First-principles data

- CsKNa2Te2 (P4mm), +2.4% biaxial strain in the (110) plane, other dimensions held: HSE06 mean distance to the closest neighbouring atom 3.404 Å, shortest K nearest-neighbour distance 3.838 Å, longest K bond length in the first coordination shell 3.993 Å
- Sr2IrCd (Cm, monoclinic), under biaxial strain of +2.25% in the (001) plane, other dimensions fixed: PBEsol mean distance to the closest neighbouring atom 2.991 Å, shortest Ir nearest-neighbour distance 2.707 Å, longest Ir bond length in the first coordination shell 2.707 Å
- Ag3AsS2Te2 (C2, monoclinic), keeping the Ag3SbS2Te2 lattice: r2SCAN mean distance to the closest neighbouring atom 2.488 Å, average distance from the As site to its 2 nearest neighbors 2.241 Å
- ordered GaP0.8Sb0.2 (Cm, monoclinic), keeping the Ga5As4Sb lattice: r2SCAN mean distance to the closest neighbouring atom 2.454 Å, average distance from the P site to its 4 nearest neighbors 2.456 Å
- ScPdCdZn (F-43m, cubic), keeping the ScPdAuZn lattice: r2SCAN mean distance to the closest neighbouring atom 2.780 Å, average distance from the Cd site to its 8 nearest neighbors 2.780 Å
- Tl2NaIrF6 (Fm-3m, cubic), keeping the K2NaIrF6 lattice: HSE06 mean distance to the closest neighbouring atom 2.228 Å, average distance from the Tl site to its 12 nearest neighbors 2.996 Å
- CdHgS2 (Pmc21), on the lattice of MgHgS2: r2SCAN mean distance to the closest neighbouring atom 2.501 Å, average distance from the Cd site to its 4 nearest neighbors 2.497 Å
- ordered NbS0.75Se1.25 (P3m1, trigonal), +2.4% strain along the [1-100] axis, no transverse cell relaxation: r2SCAN+D3(BJ) mean distance to the closest neighbouring atom 2.541 Å, shortest Se nearest-neighbour distance 2.593 Å, longest Se bond length in the first coordination shell 2.631 Å
- Au2Al3 (P-3m1, trigonal), keeping the Pt2Al3 lattice: r2SCAN mean distance to the closest neighbouring atom 2.472 Å, average distance from the Au site to its 11 nearest neighbors 2.746 Å
- ordered GaP0.5As0.5 (P3m1, trigonal), applied [11-20]–[1-100] shear of +2.25%: HSE06 mean distance to the closest neighbouring atom 2.394 Å, shortest P nearest-neighbour distance 2.376 Å, longest P bond length in the first coordination shell 2.405 Å
- BaSr2AlO (P4/mmm, tetragonal), keeping the BaSr2InO lattice: r2SCAN mean distance to the closest neighbouring atom 2.848 Å, average distance from the Al site to its 12 nearest neighbors 3.754 Å
- calcium metaniobate (C2/m, monoclinic), keeping the SrNb2O6 lattice: r2SCAN mean distance to the closest neighbouring atom 1.935 Å, average distance from the Ca site to its 6 nearest neighbors 2.459 Å
- ordered Al0.6Ga0.2In0.2N (Imm2, orthorhombic), keeping the Sc3GaInN5 lattice: r2SCAN mean distance to the closest neighbouring atom 2.080 Å, average distance from the Al site to its 6 nearest neighbors 2.226 Å
- Ti6Al2O (Fm-3m, cubic), keeping the Ti6Ga2O lattice: r2SCAN mean distance to the closest neighbouring atom 2.273 Å, average distance from the Al site to its 12 nearest neighbors 2.866 Å
- InGa2BSb3P (Cm, monoclinic), keeping the InGa2BAs3P lattice: r2SCAN mean distance to the closest neighbouring atom 2.241 Å, average distance from the Sb site to the atoms in its nearest-neighbour shell 2.432 Å
- Y2PtP (Amm2, orthorhombic), keeping the Ca2PtP lattice: r2SCAN mean distance to the closest neighbouring atom 2.721 Å, average distance from the Y site to its 13 nearest neighbors 3.330 Å
- Ag2MgGeTe4 (I-42m, tetragonal), keeping the K2MgGeTe4 lattice: r2SCAN mean distance to the closest neighbouring atom 2.896 Å, average distance from the Ag site to its 10 nearest neighbors 3.665 Å
- GaCl2Br (C2/m, monoclinic), P = 6 GPa: r2SCAN+D3(BJ) (remark: doubtful) mean distance to the closest neighbouring atom 2.173 Å
- Ca3PIBr2 (P4/mmm), on the lattice of Ca3AsIBr2: r2SCAN mean distance to the closest neighbouring atom 2.959 Å, average distance from the P site to its 6 nearest neighbors 3.016 Å
- BaAu2SiSe2Te2 (C2, monoclinic), keeping the BaAg2SiSe2Te2 lattice: HSE06 mean distance to the closest neighbouring atom 2.567 Å, average distance from the Au site to its 5 nearest neighbors 2.891 Å
- Ba2CuSi (R3m, rhombohedral), keeping the Ba2PtSi lattice: r2SCAN mean distance to the closest neighbouring atom 2.918 Å, average distance from the Cu site to its 3 nearest neighbors 2.519 Å
- GaAlBP3 (Imm2, orthorhombic), keeping the GaAlBAs3 lattice: HSE06 mean distance to the closest neighbouring atom 2.300 Å, average distance from the P site to its 4 nearest neighbors 2.340 Å
- YScF6 (Fm-3m, cubic), keeping the YGaF6 lattice: HSE06 mean distance to the closest neighbouring atom 1.976 Å, average distance from the Sc site to its 6 nearest neighbors 1.958 Å
- Ba2TiGeO6 (Fm-3m), on the lattice of Sr2TiGeO6: PBEsol mean distance to the closest neighbouring atom 2.068 Å, average distance from the Ba site to its 12 nearest neighbors 2.718 Å
- LaCoCd5 (P4/mmm, tetragonal), keeping the LaCoIn5 lattice: PBEsol mean distance to the closest neighbouring atom 2.851 Å, average distance from the Cd site to the atoms in its nearest-neighbour shell 3.008 Å
- CaAl2Sb2 (R-3m, rhombohedral), keeping the CaAl2As2 lattice: r2SCAN mean distance to the closest neighbouring atom 2.589 Å, average distance from the Sb site to its 3 nearest neighbors 2.558 Å
- ZrMo2C (Cmmm, orthorhombic), keeping the ZrTa2C lattice: r2SCAN mean distance to the closest neighbouring atom 2.205 Å, average distance from the Mo site to its 2 nearest neighbors 2.134 Å
- PtGaGe (F-43m, cubic), keeping the CoGaGe lattice: r2SCAN mean distance to the closest neighbouring atom 2.418 Å, average distance from the Pt site to its 8 nearest neighbors 2.418 Å
- In2GaAs2Sb (P-3m1, trigonal), applied [0001]–[1-100] shear of +2.25%: r2SCAN mean distance to the closest neighbouring atom 2.778 Å, shortest Sb nearest-neighbour distance 3.032 Å, longest Sb bond length in the first coordination shell 3.101 Å
- tellurium (P3121, trigonal), applied [0001]–[1-100] shear of +1.5%: HSE06 mean distance to the closest neighbouring atom 2.792 Å, shortest Te nearest-neighbour distance 2.791 Å, longest Te bond length in the first coordination shell 2.795 Å
- Ru2Co2Ni (P2/m), -3% biaxial strain in the (001) plane, other dimensions held: r2SCAN mean distance to the closest neighbouring atom 2.465 Å, shortest Co nearest-neighbour distance 2.411 Å, longest Co bond length in the first coordination shell 2.605 Å
- AgInTe2O8 (C2/m), on the lattice of AgInSe2O8: HSE06 mean distance to the closest neighbouring atom 1.864 Å, average distance from the Te site to its 4 nearest neighbors 1.804 Å